Computed values

Q: What does HSE06 hybrid DFT give for a complex of a hydrogen interstitial and an oxygen interstitial in Si (charge 0, spin 1/2, about Cs symmetry, nucleus: Si with 1 O at 1.65 Å and 3 Si at 2.33 to 2.35 Å, 4.47 Å from the atom with the most spin) (remark: this charge is never the stable one; probably depends on the cell's size)?
A: The site spin magnetisation (Voronoi-cell integration) is 0.010 electrons, the s-orbital spin population in the atom's PAW sphere is 0.002 electrons and the Np↑ − Np↓ in the atom's PAW sphere is 0.001 electrons.

Task: estimate the rev-vdW-DF2 result for atomic boron on Al(111) (2.0 B atoms/nm², most stable site) (remark: this method missed its lab check on pure metals; a whole plane shifted sideways, so it may depend on the slab's size).
Answer: ΔE_B = E(B*) + (3/2) E(H2, gas) − E(*) − E(BH3, gas) 0.18 eV

Task: estimate the scalar-relativistic ωB97M-V result for the Pd + Re system (two neutral atoms in free space) (lowest electronic state found, spin-unrestricted) (remark: unlike r2SCAN's).
Answer: excess of α over β electrons at an interatomic distance of 0.4 Å 3, excess of α over β electrons at an interatomic distance of 0.8 Å 5, excess of α over β electrons at an interatomic distance of 1.1 Å 3 and excess of α over β electrons at an interatomic distance of 1.6 Å 1

Task: estimate the r2SCAN+rVV10 result for trichloro(cyclopentadienyl)hafnium adsorbed on a full inhibitor layer of aniline (bound by aniline → C6H6N* + ½ H2; 1.9 per nm²) on bare Ru(0001) (1.57 nm² cell).
Answer: nearest-neighbour distance from the molecule's Cl to surface Ru 2.45 Å, shortest Hf–N distance between the molecule and an inhibitor (Hf in the molecule, N in the inhibitor) 2.15 Å, vertical distance of the precursor's Hf above the undisturbed layer's highest heavy atom 0.7 Å and net charge of the adsorbed molecule by Bader charge analysis -0.15 e

Task: estimate the DFT (PBEsol) result for rutile TiO2 with 4 interstitial H and 1 Ti vacancy in 16 formula units (lowest arrangement found, stress-free, space group Cm, the ideal rutile cell's axes a ≤ b, single domain at 0 K and fixed strain) (remark: the same calculation in r2SCAN+rVV10 missed its lab check; functionals disagree on whether it's polar; seems to include a switch that may be irreversible; the cell is polar, so this may be a frozen ferroelectric's response; undoped rutile TiO2 comes out much too soft).
Answer: ΔD/(ε0 ΔE) along c between E = ±1 MV/cm 274, P(1 MV/cm) − P(0) along c in the stiffer sense 20.92 μC/cm², capacitive energy density on charging to 1 MV/cm along +c or −c, whichever is dielectrically stiffer 8.06 J/cm³, ΔPc at 1 MV/cm (E ∥ c, softer sense) 27.42 μC/cm² and c-axis energy storage density (ESD) at 1 MV/cm for the softer polarity 8.16 J/cm³

Q: What does PBE0-D3(BJ)//ωB97X-D3(BJ) give for neutral loss of NH2 on electron ionization of gaseous Ru(NH2)2 (products: Ru(NH2)⁺ + NH2 + 2 e⁻) (remark: not checked against measurements; a ground state's spin is unsure)?
A: The reaction threshold energy from thermochemistry at 0 K is 10.36 eV.

Task: estimate the HSE06 on r2SCAN geometries result for an ordered substitutional alloy with Si occupying 1/8 of the Ge sites in Ge [No. 227] (neutral Ge7Si cell of symmetry P-43m, in shear on (111) along [11-2], other stresses relaxed) (remark: not checked against measurements; a rough estimate, from a coarse k-mesh; earlier instabilities weren't tested).
Answer: τ_ideal (est. at r2SCAN γ_peak) 7.16 GPa

Q: What does LAK + Landauer transport give for the (31-42) TB in hcp-Zr (remark: the same calculation in r2SCAN missed its lab check; may depend on the cell's size)?
A: The resistance-area product is 3.26 fΩ m², the average electron reflection coefficient is 60.8 % and the G/A (Landauer) is 0.1869 ×10¹⁵ S/m².

Q: What does HSE06+rVV10 on r2SCAN+rVV10 geometries give for one W atom on free-standing monolayer 1H-MoS2 with two neighbouring S vacancies in the upper face (remark: not checked against measurements; from below, a trap on the path costs more to leave; assumes that the spin changes freely; leaving the opening costs more)?
A: The permeation barrier through the sheet from the upper side, relative to the adsorption site where the atom lands is 3.04 eV and the penetration barrier from below, relative to the landing site is 0.05 eV.

Q: What does HSE06 on r2SCAN+rVV10 geometries give for Y-substituted polar orthorhombic Hf0.5Zr0.5O2 with Y on 6.25% of cation sites, having compensating vacancies on 1.56% and uncompensated vacancies on 3.12% of its O sites (stress-free, one quasi-random Hf15Zr15Y2O61 cell, uniform polarization reversal with oxygen crossing the cation planes, through Pbcm)?
A: The calculated VBM–CBM gap (at the transition state) is 1.57 eV.

Q: What does rev-vdW-DF2 give for the reaction of adsorbed Ti(NH2)Br3 to give adsorbed Ti(HBr)(NH)Br2 on a slab of TiN(100) terminated by N/Ti (remark: this method puts whole depositions too far uphill)?
A: The reaction energy at infinite separation of the adsorbed species is 2.37 eV.

Q: What does rev-vdW-DF2 give for the elementary step Al(CH3CH(CH2)CH3)2* + TiBr4* → Al(CH3CH(CH2)CH3)2Br* + TiBr3* on γ-TiAl(110) with Al termination (remark: the program warned about an electronic state; close to its periodic image, so may depend on the cell's size)?
A: The breaking Ti-Br bond distance at the TS is 4.22 Å, the dTS(Al-Br), forming bond is 3.26 Å, the imaginary frequency of the transition state (magnitude, rigid slab) is 32 cm⁻¹, the net adsorbate charge at the transition state from Bader analysis is -2.18 e and the ZPE correction to the forward barrier is 0.00 eV.